DFT results

Formula & System & Theory & Mean electron effective mass [electron masses] \\
\hline
ferroelectric orthorhombic HfO2 & +1% axial strain in the [100] direction & GGA-PBE & 1.81 \\